First-principles data

Within r2SCAN, Zr2IClBr4 (Pm) (remark: doubtful: it includes the strain energy of another functional's geometry) is found to have an energy of formation of -1.72 eV per atom.
Within OFR2, Al₂SiTi (I4̄m2) is found to have an energy of formation of -0.40 eV per atom.